Calculated properties

- SrPbZrTiO6 [Pmm2, #25], -3% uniaxial strain along [001]: DFT (PBE) hole effective mass (harmonic mean over directions) 0.597 m_0, strain-induced change in total energy 3.569 meV atom⁻¹, σ_uniaxial (tensile > 0) -2.893 GPa
- tetragonal LaOCl, +4.5% biaxial strain in the (100) plane, other dimensions held: HSE06@PBE calculated lowest direct band-gap energy E_dir 6.829 eV
- In8P7As [R3], -1.2% uniaxial strain along [0001]: DFT (PBEsol) volume 23 Å^3/atom
- niobium chromium nitride (Nb2CrN3) [P-6m2, #187]: DFT (PBEsol) volume 10 Å^3/atom
- filled skutterudite LaRu4P12, -1.5% biaxial strain in the (001) plane: PET-MAD-S 1.6 (machine-learned potential) volume 15 Å^3/atom
- Ge3Si3P8 [C2]: DFT (PBEsol) volume 19 Å^3/atom
- Ba2NiB6O12 [R-3]: DFT (PBE) total magnetic moment per atom 0.1 μB per atom
- PtCu3Al4 [P4/mmm]: DFT (PBEsol) volume 13 Å^3/atom